formula	space group	method	energy of cohesion [eV atom⁻¹]	lab value
MgHgS2	R-3m	AFQMC	2.951	-
BiBaAsO6	P312, trigonal	AFQMC	4.355	-
MgLiCsS2	I-4m2, tetragonal	AFQMC	3.637	-
ZnMg2P2	P3m1, trigonal	AFQMC	2.951	-
MgB2SiO6	R-3, rhombohedral	AFQMC	6.337	-
MoSe2	P-6m2, hexagonal	AFQMC	4.875	MoSe2 (P63/mmc): cohesive energy = 4.55 eV per atom (heats of formation)
ordered NaBa0.5Sr0.5Sb	P-4m2, tetragonal	AFQMC	2.822	-
MgBr2	R-3m, rhombohedral	AFQMC	3.224	MgBr2 (P-3m1): cohesive energy = 214 kcal/mol, or 3.093 eV per atom (298 K)
CsMgH2F	P4/mmm	AFQMC	2.945	-
PbHgF6	R-3, rhombohedral	AFQMC	3.004	-
AuGeAs	R3m, rhombohedral	AFQMC	3.534	-
Al2CaC2	P-3m1, trigonal	AFQMC	5.152	-